- HfPd4Pt4 (I4/mmm): r2SCAN K0 218 GPa
- hexagonal Ba5O(PO4)3 (P63/m): r2SCAN K0 69 GPa
- CaMgCu10 (Pmmm): r2SCAN K0 111 GPa
- monoclinic AlPO4 (P21): r2SCAN K0 17 GPa; vs experiment: AlPO4 (phase not stated): bulk modulus = 36 GPa
- Fe2CoPt (P4/mmm): r2SCAN K0 206 GPa
- Sr2AgAu3Al4 (P-4m2): r2SCAN K0 79 GPa
- Ba7Rh(BO3)6 (R-3): r2SCAN K0 71 GPa
- tetragonal Sc4Ir3Pt (P4/mmm): r2SCAN K0 172 GPa
- Co3(AsO4)2 (P21/c): r²SCAN+U K0 105 GPa
- tetragonal Ru2TaSn (I4/mmm): r2SCAN K0 236 GPa
- orthorhombic Ca2RhPdP2 (Pmc21): r2SCAN K0 92 GPa
- monoclinic Ge3TeSe2 (P21/m): r²SCAN+rVV10 K0 29 GPa
- YFeO3 (P63/mmc): r²SCAN+U K0 175 GPa
- monoclinic SnSbF5 (Cc): r2SCAN K0 14 GPa
- cubic Co4GaSe8 (F-43m): r2SCAN K0 71 GPa
- Zr3Ru3Ge2B (P-62m): r2SCAN K0 197 GPa
- Ba2ZnZrSe5 (Cmc21): r²SCAN+rVV10 K0 45 GPa
- hexagonal Ta2V3Ir (P63/mmc): r2SCAN K0 245 GPa
- monoclinic SrCu2(TeO3)2Cl2 (P21): r2SCAN K0 51 GPa
- cubic La4MgRu (F-43m): r2SCAN K0 45 GPa
- Sc2MnFeSi2C (Cm): r2SCAN K0 124 GPa
- monoclinic Pd2RhTe4 (C2/m): r2SCAN K0 90 GPa
- cubic Nb2Rh6B (Fm-3m): r2SCAN K0 267 GPa
- monoclinic Sr2InOsO6 (P21/c): r2SCAN K0 163 GPa
- orthorhombic CsCe2Br7 (Pnma): r²SCAN+U K0 13 GPa
- tetragonal Y2Au2Sn (P4/mbm): r2SCAN K0 91 GPa
- trigonal Y2Pt6Ge (P-3m1): r2SCAN K0 177 GPa
- orthorhombic GdVB4 (Pbam): r2SCAN K0 209 GPa
- monoclinic Sn2OF5 (C2/m): r2SCAN K0 57 GPa
- Bi5Al2O12 (C2/m): r2SCAN K0 131 GPa
- tetragonal SrLaMg2Ru (P4/mmm): r2SCAN K0 42 GPa
- orthorhombic ScIrZn (Cmcm): r2SCAN K0 143 GPa